crystal	system	method	remark	result
reaction IrO(EtCp)* → Ir(EtCp)* + O* on Ir(111)	-	RPBE//rev-vdW-DF2	this method puts whole depositions too far uphill	surface reaction energy ΔE, each adsorbate in its own cell -0.71 eV
amorphous InGaZnO_x (In/Ga/Zn molar ratio 1/3/2)	Ga atom (bonded to 4 O; 2.85 Å from the defect) at an O vacancy (charge +2; the missing O was bonded to 3 Ga; nearest metals Ga at 2.3 Å, Ga at 2.6 Å, Ga at 2.8 Å, Ga at 2.8 Å and Zn at 2.9 Å)	DFT (r2SCAN)	not checked against measurements; a learned potential made the glass; without the cell's charged background, about 0.2 eV higher per unit of positive charge; with the core hole its sign may differ	initial-state Ga 1s core-level binding energy shift relative to the Ga average in the defect-free film -0.43 eV; Ga 1s binding energy shift in the initial-state approximation, relative to the same atom without the defect -0.04 eV